Calculated properties

Within harmonic transition-state theory on RPBE//rev-vdW-DF2, HF* dissociation to F* and H* on the Si-terminated (112) surface of tetragonal WSi2 is found to have a log10 of the forward rate constant in s⁻¹ (200 °C) of 7.5, a log10 of the forward rate constant in s⁻¹ (300 °C) of 8.2, a log10 of the forward rate constant in s⁻¹ (400 °C) of 8.6, a log10 of the backward rate constant in s⁻¹ (300 °C, per site at unit coverages) of -8.4 and a log10 of the reaction probability per collision from the gas (300 °C) of -5.2.
a single silver atom on the (0001) face of ruthenium was studied in transition-state theory on r²SCAN+rVV10 (remark: this method missed its lab check on barriers; the program warned about an electronic state; only a scale, as the barrier is under 3 kT), where its rate per path of hopping in the easiest direction (25 °C) equals 7.5e+10 s⁻¹, its rate per path of hopping in the easiest direction (100 °C) equals 1.3e+11 s⁻¹, its rate per path of hopping in the easiest direction (250 °C) equals 2.4e+11 s⁻¹ and its rate per path of hopping in the easiest direction (400 °C) equals 3.4e+11 s⁻¹.
HCl adsorbate on OCH3-modified α-cristobalite SiO2(101) (OCH3: 4.9 nm⁻²) (molecular adsorption, coverage 0.61 nm⁻²) was studied in rev-vdW-DF2//r²SCAN+rVV10 (remark: not checked against measurements), where its adsorption energy (negative if bound) equals -0.34 eV.
Within rev-vdW-DF2, MgCp2 adsorbed on Ir(111), with a quarter layer of O in fcc hollows (2×2) (coverage 0.98 per nm², intact) (remark: partly dissociated, with a bond stretched by over 18%) is found to have a shortest bond from adsorbate Mg to surface Ir of 2.65 Å.
Within DFT (r2SCAN), a gold interstitial (Au_i) in alpha-Ge (in the q = +1 charge state) (remark: rough, as an atom is too loosely held to be harmonic) is found to have a stretching force constant between Au and Ge (the 6 nearest Ge) of 4.7 eV/Å².
An O atom (bonded to 1 In, 1 Ga and 2 Zn at 1.91 to 2.29 Å) in amorphous 2:2:1 indium-gallium-zinc oxide (defect-free quenched configuration #4) was studied in DFT (r2SCAN) (remark: such values missed their lab check; a learned potential made the glass), where its quadrupole coupling C_Q of ¹⁷O equals -3.51 MHz and its field-gradient asymmetry η equals 0.18.
La/Y co-doped HfO2 (6.25/6.25 cat.%, antipolar o-phase, Pbca) with 3.12% of its O sites vacant for charge balance (unstressed, disorder represented by a single Hf28La2Y2O62 quasirandom cell) was studied in DFT-LDA (remark: not checked against measurements), where its shortest edge of the pseudocubic cell equals 5.004 Å, its middle edge of the pseudocubic cell equals 5.079 Å and its longest edge of the pseudocubic cell equals 5.216 Å.
the binding of the CH2N5⁻ anion to [Ru(CH3N5)(OH)(H2O)4]²⁺ yielding [Ru(CH3N5)2(OH)2(H2O)2]⁺ + H2O in water (ligand, in any protonation state: 5-aminotetrazolate) was studied in PBE0-D3(BJ)/SMD//B3LYP-D4 with 12 explicit outer waters (remark: the same calculation in ωB97M-V/SMD missed its lab check; the method's mean absolute error on like measurements is 2.2 log units), where its log10 of the binding constant at 25 °C equals 6.6.
Within r²SCAN-D4//ωB97X-D3(BJ), the gas-phase reaction Si(CH3)3(NHSi(CH3)3) + SiH(OSiH3)3 → SiH(CH3)3 + Si(CH3)3(NHSi(OSiH3)3) (second reactant: a molecular model of a hydride; surface modeled: silica) (remark: not checked against measurements) is found to have a reaction enthalpy at 298 K of -25.3 kJ/mol.
SiH4(ads) on a-InGaZnO4, OH site density 6.9 /nm² (molecular adsorption, coverage 0.86 nm⁻²) was studied in HSE06-D3//r²SCAN+rVV10 (remark: not checked against measurements; one small patch, and a learned potential made the glass; the surface is metastable, as it has a lower form), where its adsorption energy (negative if bound) equals -0.42 eV.
An O atom (bonded to 2 In and 2 Ga; 3.98 Å from the defect) at interstitial H (charge -1; as a hydroxyl; nearest metals In at 2.7 Å, In at 2.7 Å, In at 2.9 Å, In at 3.0 Å and Ga at 3.0 Å) in amorphous 3:1:1 indium-gallium-zinc oxide was studied in DFT (r2SCAN) (remark: not checked against measurements; a learned potential made the glass; metals trap two of the electrons, and in HSE06 such forms are almost never as stable as charge +1; without the cell's charged background, about 0.2 eV higher per unit of positive charge; with the core hole its sign may differ), where its initial-state O 1s binding-energy shift (relative to its element's mean in the defect-free film) equals 0.24 eV and its initial-state O 1s binding-energy shift (relative to the same atom without the defect) equals 0.28 eV.
Within r²SCAN-D4//ωB97X-D3(BJ), the gas-phase ion-pair formation e⁻ + TaO2I → TaOI⁺ + O⁻ + e⁻ (remark: not checked against measurements) is found to have a thermochemical threshold energy at 0 K of 13.27 eV.
Within PBEsol + transition-state theory with r²SCAN vibrations, the Sc adatom on Al/Sc-terminated L12 Al3Sc(211) (ideal cut, lowest-energy termination) (remark: the same calculation in r2SCAN missed its lab check on pure metals' adatoms; a lower path may exist) is found to have a log10 of the defect's own diffusion coefficient in cm²/s at 300 °C (across [01-1]) of -14.7, a log10 of the surface mass-transport diffusivity δD in cm³/s at 100 °C (across [01-1], stoichiometric crystal) of -48.5, a log10 of the surface mass-transport diffusivity δD in cm³/s at 300 °C (across [01-1], stoichiometric crystal) of -34.4 and a log10 of the surface mass-transport diffusivity δD in cm³/s at 400 °C (across [01-1], stoichiometric crystal) of -30.6.
the aqueous conversion of [MoO2(C2H2O4)(C2O4)(OH)]⁻ (distorted octahedral, singlet, ligand bound by 3 carboxyl O, protonated at carboxyl O ×2) to [MoO2(C2HO4)(C2O4)(H2O)]⁻ (octahedral, singlet, ligand bound by 3 carboxyl O, protonated at carboxyl O) (balanced by liquid water; ligand, in any protonation state: oxalate) was studied in ωB97M-V/SMD//B3LYP-D4 with no outer waters (remark: not checked against measurements), where its standard Gibbs energy change at 25 °C equals 5.2 kJ/mol.
Within r²SCAN molecular dynamics, one impact of a neutral 25 eV He atom on ML MoS2 (incidence along the surface normal, impact parameters of 1.44 Å and 1.89 Å with respect to two first-layer S atoms, surface temperature 0 K, depth counted downward from the top host atom) (remark: one trajectory, not a mean) is found to have a distance from the projectile to its nearest atom (at 10.3 fs) of 1.78 Å, a distance from the projectile to its nearest atom (at 12.5 fs) of 1.67 Å, a distance from the projectile to its nearest atom (at 17 fs) of 1.72 Å, a distance from the projectile to its nearest atom (at 21.3 fs) of 1.79 Å, a distance from the projectile to its nearest atom (at 23.2 fs) of 2.08 Å and a distance from the projectile to its nearest atom (at 27.1 fs) of 3.04 Å.
1L-InSe on polar 1L α-In2Se3 (1×1 on 1×1 supercell, polar layer strained to match, polarization pointing away from InSe, which sits on the sixfold-coordinated side) was studied in r²SCAN+rVV10 (remark: not checked against measurements), where its valence band maximum relative to the vacuum above (at 0.26 of the way from Γ to K) equals -6.113 eV, its share of the valence band maximum on layer 1 from the bottom equals 18 %, its share of the valence band maximum on layer 2 from the bottom equals 82 %, its conduction band minimum relative to the vacuum above (at Γ) equals -5.316 eV, its share of the conduction band minimum on layer 1 from the bottom equals 90 % and its share of the conduction band minimum on layer 2 from the bottom equals 10 %.
Within RPBE//rev-vdW-DF2, surface-bound CH3NH2 on aluminum-terminated Al3Ti(110) (remark: the same calculation in rev-vdW-DF2 missed its lab check) is found to have an adsorption energy (negative if bound) of -0.58 eV and a formation energy (against CH4(g), NH3(g) and H2(g)) of 0.58 eV.
The reaction SiH3Cl(g) → SiH3* + Cl* (dissociative adsorption; SiH3 goes to the Si rest atom and Cl to the Si adatom) at an adatom and the nearest rest atom (bare Si and bare Si) on clean Si(111)-2×2 with adatoms (cell area 1.54 nm²) was studied in HSE06-D3(BJ)//r²SCAN+rVV10 (remark: its k-points omit Γ, so the gap may be too wide), where its computed gap of the thin slab with its surface states (before the step) equals 1.11 eV, its highest occupied level of the slab (before the step, relative to vacuum) equals -5.26 eV, its lowest unoccupied level of the slab (before the step, relative to vacuum) equals -4.16 eV, its computed gap of the thin slab with its surface states (at the transition state) equals 1.09 eV and its computed gap of the thin slab with its surface states (with the products adsorbed) equals 1.01 eV.
Within scalar-relativistic r²SCAN, a pair of neutral Ti and Co atoms in vacuum (classical trajectories on the repulsive branch of the lowest potential curve found, Ti impinging on stationary Co, laboratory impact energy) (remark: not checked against measurements) is found to have a nuclear stopping cross section (at 181 eV) of 255 eV Å², a nuclear stopping cross section (at 544 eV) of 481 eV Å², a nuclear stopping cross section (at 1812 eV) of 891 eV Å² and a nuclear stopping cross section (at 5437 eV) of 1370 eV Å².
Within r²SCAN+rVV10 with HSE06 band edges, a boron interstitial (B_i) in trigonal Te (P3_121) (dopant-favourable growth limit, μ_B − μ_B(elemental) = 0 eV) (remark: an unsure finite-size correction; a lower state may be missing; not checked against measurements) is found to have a formation energy with Fermi level at valence band top (charge +1) of 2.08 eV, a formation energy with Fermi level at valence band top (charge 0) of 2.42 eV, a formation energy with Fermi level at valence band top (charge -1) of 2.90 eV, a formation energy with Fermi level at valence band top (charge -3) of 4.35 eV and a formation energy with Fermi level in mid gap of 2.39 eV.
Within HSE06 (relaxed in HSE06), H interstitial in an amorphous Ga-Zn mixed oxide (Ga:Zn = 1:2 by moles of metal) (avg. over sites) (remark: a learned potential made the glass; not checked against measurements; some of its traps are shallow in r2SCAN, and may ionise in a larger cell) is found to have an energy as a hydroxyl beside two trapped electrons less that as a hydride (charge -1) of -0.11 eV.
the aqueous conversion of [Cu(C3H2O4)2(H2O)]³⁻ (T-shaped, singlet, ligand bound by 2 carboxyl O) to [Cu(C3H2O4)2(H2O)]³⁻ (tetrahedral, singlet, ligand bound by 3 carboxyl O) (ligand, in any protonation state: malonate) was studied in ωB97M-V/SMD//B3LYP-D4 with 12 explicit outer waters and a learned potential's vibrations (remark: not checked against measurements; unsure by about 10 kJ/mol), where its standard Gibbs energy change at 25 °C equals 28.0 kJ/mol.
Within r²SCAN+rVV10, the etch step *TiBr + *Br → TiBr2(g) (the Ti is an adatom, and takes Br from the terrace) on Ti(0001) with 3.4 Br per nm² on its terrace (1.19 nm² cell) (remark: not checked against measurements; r2SCAN+rVV10's magnetism here may be an artefact; the open-shell product is less sure) is found to have a reaction energy (to the separated products) of 4.74 eV and a desorption energy of the gaseous product of 4.73 eV.
An O atom (bonded to 4 Zn; 2.66 Å from the defect) at interstitial H (charge -1; as H on metal; nearest metals Zn at 1.7 Å, In at 1.9 Å, Zn at 2.6 Å, Zn at 2.8 Å and Zn at 3.2 Å) in amorphous In-Zn oxide (In:Zn = 1:3) was studied in DFT (r2SCAN) (remark: such values missed their lab check; a learned potential made the glass; usually not the lowest form at this charge), where its quadrupole coupling C_Q of ¹⁷O equals 3.25 MHz and its field-gradient asymmetry η equals 0.35.
The reaction Si2H6(g) → Si2H5* + H* (dissociative adsorption) at the two atoms of one dimer (bare Ge and bare Ge) on clean Si0.75Ge0.25(001)-(2×1) surface, pseudomorphically strained to Si (−1.0% strain) (2.36 nm² supercell) was studied in r²SCAN+rVV10 (remark: one random arrangement of the alloy), where its zero-point correction to the activation barrier (from the adsorbed state) equals -0.05 eV, its zero-point correction to the transition-state energy (relative to the separated reactants) equals -0.02 eV, its zero-point correction to the adsorption energy before reaction equals 0.03 eV and its zero-point correction to the reaction energy (from the separated reactants to the product) equals 0.02 eV.
Within DFT (r2SCAN), silicon impurity at the CSL Σ3 (111)[1-10] symmetric tilt boundary in face-centred cubic copper (solute coverage of one atom per 0.66 nm²) (remark: this method missed its lab check) is found to have a segregation energy from a substitutional site in bulk Cu (negative if bound) (most stable site) of -0.02 eV.
MoOCl4 adsorbate on a fluorinated m-HfO2(-111) slab, 18.3 F atoms/nm² (molecular adsorption, coverage 0.76 nm⁻²) was studied in r²SCAN+rVV10 (remark: the surface is metastable, as it has a lower form), where its deformation energy of the surface equals 0.06 eV, its deformation energy of the adsorbate equals 0.10 eV, its interaction energy of the deformed adsorbate and surface equals -0.93 eV, its nonlocal dispersion term of the adsorption energy equals -0.43 eV, its zero-point energy change on adsorption equals 0.02 eV and its highest harmonic wavenumber of the adsorbate equals 1056 cm-1.
A Ga atom (neighbours O at 1.80, 1.87 and 2.09 Å; nearest metal Zn at 3.10 Å; 1.73 Å from the defect) with the most spin in its sphere at an O vacancy (charge +1; the missing O was bonded to 1 In and 2 Ga; nearest metals Ga at 1.7 Å, In at 2.1 Å, Ga at 2.3 Å, Ga at 3.2 Å and Ga at 3.7 Å) in amorphous 2:3:1 indium-gallium-zinc oxide was studied in LAK on r²SCAN geometries (remark: not checked against measurements; a learned potential made the glass; the isotropic part lacks core polarization; this form is never the stable one in HSE06), where its isotropic ⁶⁹Ga hyperfine coupling equals 2656 MHz, its principal ⁶⁹Ga hyperfine value (smallest in size) equals 2582 MHz, its principal ⁶⁹Ga hyperfine value (middle in size) equals 2586 MHz and its principal ⁶⁹Ga hyperfine value (largest in size) equals 2800 MHz.
the gas-phase ligand-exchange reaction NbBr5 + AlI3 → NbBr4I + AlBrI2 was studied in collision-limit rate theory on r²SCAN-D4//ωB97X-D3(BJ) (remark: not checked against measurements; no saddle was found, and the real rate may be far lower), where its log10 of an upper bound on the rate constant in cm³ molecule⁻¹ s⁻¹ (100 °C, high-pressure limit) equals -9.9, its log10 of an upper bound on the rate constant in cm³ molecule⁻¹ s⁻¹ (200 °C, high-pressure limit) equals -9.8, its log10 of an upper bound on the rate constant in cm³ molecule⁻¹ s⁻¹ (300 °C, high-pressure limit) equals -9.8 and its log10 of an upper bound on the rate constant in cm³ molecule⁻¹ s⁻¹ (400 °C, high-pressure limit) equals -9.7.
Ge on Ga's site in α-Ga2O3 (R-3c) (charge +1, no free-carrier scattering, 1e20 defects/cm³, 300 K, relaxation-time approximation) was studied in HSE06 (partly with r²SCAN force constants) + T-matrix and Boltzmann transport (remark: the same calculation in r2SCAN missed its lab check on dopants that give free carriers; the defect's scattering is probably a little low), where its phonon frequency (below which 50% of the heat is carried) equals 2.6 THz and its phonon mean free path (below which 50% of the heat is carried) equals 59 nm.
Within rev-vdW-DF2, SiHCl* dissociation to SiH* + Cl* over the Ru/Si-terminated CsCl-type RuSi(110) slab (remark: not checked against measurements) is found to have a reaction energy (each species adsorbed separately) of 0.54 eV.
Within ωB97M-V//ωB97X-D3(BJ), gaseous HfF3(C2H4) (name: (ethylene)trifluorohafnium) (remark: not checked against measurements) is found to have an adiabatic electron affinity of 1.91 eV.